Calculations on WMo3C4 in P63/mmc with revTPSS yield a D(E) averaged from about 0.4 eV below to about 0.4 eV above E_F of 0.338 states/eV per atom. Calculations on the (100) surface of AuCu2Sn in Ama2 (6.7 Å film) with GGA-PBE yield a computed energy gap of 0.00 eV. With PBE+D3(BJ), we obtain for the (11-20) surface of CdZnSeTe in P3m1 (8.5 Å film) an ionisation energy of 5.44 eV. Calculations on the (100) facet of HfCoNiSi2 in I-4m2 (7.5 Å slab) with GGA-PBE yield a surface energy σ of 2.30 J/m2. Calculations on Ce2SnSiO8 in I-4m2 with GGA-PBE yield a highest zone-center phonon frequency of the computed cell of 831.8 1/cm, a mixing energy relative to CeSiO4 and CeSnO4 in the I41/amd structure of 20.55 meV per atom, a Voigt–Reuss–Hill shear modulus of 40.24 GPa and a Young's modulus (Voigt–Reuss–Hill average) of 110.1 GPa. Calculations on the (11-20) facet of Cd2SeTe in P3m1 (8.9 Å slab) with BLYP yield an ionisation energy of 5.33 eV. Calculations on a two-dimensional (2D) nanosheet of indium zinc sulfide with GGA-PBEsol (remark: doubtful) yield a work function Φ of 6.58 eV. With GGA-PBEsol, we obtain for rock-salt scandium monoantimonide a D(E) averaged from about 0.2 eV below to about 0.2 eV above E_F of 0.183 states/eV per atom and an average v_F of 7.055 10⁵ m/s. With GGA-PBEsol, we obtain for the neutral hafnium vacancy (V_Hf) in HfTa2C3 in P-3m1 (24-atom simulation cell) a D(E) averaged from about 0.4 eV below to about 0.4 eV above E_F of 0.258 states/eV per atom. Calculations on a two-dimensional (2D) nanosheet of Ge3H (F substituted for the outermost H atoms) with GGA-PBEsol yield an ionisation energy of 7.04 eV. In experiments on bulk Ga0.5In0.5Sb (alloy, F-43m), the band gap is 0.43 eV. With DFT-LDA, we obtain for the (11-20) facet of InGaSb2 in P3m1 (6.7 Å slab) a computed energy gap of 0.49 eV. With GGA-PBEsol, we obtain for the (0001) facet of ilmenite TiFeO3 in R-3 (9.2 Å slab) a magnetization M of 0.80 μ_B/atom. As measured, CdSe (wurtzite, P63mc) has an electron affinity of 4.95 eV (300 K). With DFT-LDA, we obtain for the (110) surface of CdSe in Fm-3m (4.0 Å film) an electron affinity (EA) of 4.62 eV. Calculations on a (110)-oriented film of MoNi (~11 Å slab cut parallel to {100} of the cubic parent structure, with Co occupying the outermost Ni sites) with GGA-PBEsol yield an average nearest-neighbor distance of 2.512 Å, a thickness excluding van der Waals radii of 9.146 Å and a nearest-neighbor distance between a substituted site and the rest of the film of 2.446 Å. Calculations on Te substituting for As (next to 6 Na and 3 Sr) in NaSrAs in P-62m (1 in 9) with GGA-PBEsol yield a lattice constant a of 7.842 Å, a unit cell dimension c of 4.596 Å, an average bond length at the dopant site (9 nearest neighbors) of 3.188 Å and a volume change per atom of 2.566 %. With EAM (force field), we obtain for FeNiPt2 in P4/mmm (remark: doubtful: the cell and its end members may not have kept one structure) a mixing energy relative to FeNi3 and FePt3 in the Pm-3m structure of -73.36 meV per atom.